DFT results

## bare Pt(111) surface, tetrakis(dimethylamido)hafnium adsorbed on a full inhibitor layer of bis(dimethylamino)dimethylsilane (bound by SiMe2(NMe2)2 → SiC6H17N2* + ½ H2; 1.2 per nm²), less one molecule per cell,, slab cell with a surface area of 1.67 nm²
r²SCAN+rVV10 results
shortest distance from the molecule's N to the surface's Pt: 2.09 Å
shortest distance from the molecule's Hf to the surface's Pt: 2.79 Å
height of the precursor's Hf above the undisturbed layer's top heavy atom: -2.2 Å
net Bader charge of the adsorbed molecule: 0.57 e